Computed values

## free-standing (112) slab of tetragonal (P42/nmc) Hf0.5Zr0.5O2 with 8 cation layers, orientation referred to a 3.6 Å × 3.6 Å × 5.2 Å cell, cation planes alternately Hf and Zr, 1 surface O per 37 Å² on each face replaced with 2 Cl apiece
one-shot HSE06 on r2SCAN+rVV10 orbitals and geometries results
remark: not checked against measurements; the film left that phase as it relaxed, and what it became depends on the search; rough, as the bare film leaves this phase
energy change from the bare film (per O replaced by 2 Cl, taking up HCl and giving off H2O, negative if favorable): -2.559 eV

## free-standing (100) slab of tetragonal (P42/nmc) HfO2 with 8 cation layers, indices for (a, b, c) = (3.6, 3.6, 5.2) Å, 1 NH3(ads) per 37 Å² on each side
r2SCAN on r2SCAN+rVV10 geometries results
remark: not checked against measurements; it may have no barrier to the lower form; rough, as the bare film leaves this phase; only metastable
energy change from the bare film (per NH3 taken up, negative if favorable): -0.728 eV

## vacuum-separated ZrO2 (101) slab containing 12 cation planes and constructed from the non-centrosymmetric orthorhombic structure (space group Pca2_1), polar c axis, F⁻ adsorption on the positive face and F-for-O substitution on the negative face, 1 of each per 37 Å² surface cell
PBEsol on r2SCAN+rVV10 geometries results
remark: not checked against measurements; rough, as the bare film leaves this phase
energy change from the bare film (per pair of charges put on the faces, taking up HF and giving off H2O, negative if favorable): -3.616 eV